Computed values

[r2SCAN+rVV10] clean Al(111) surface, surface Al atom (bonded to 8 Al, and to F of the adsorbate; 0.3 Å above the adsorbate-free surface's top heavy atom; one of 2 alike) beside reacted MoF6 (split into F4Mo (on Al) and 2 × F (on Al)), coverage 0.91 per nm² (remark: other products may be lower): shortest bond length Al-Al = 2.80 Å, longest bond length Al-Al = 3.00 Å, bond length Al-F (to the adsorbate) = 1.68 Å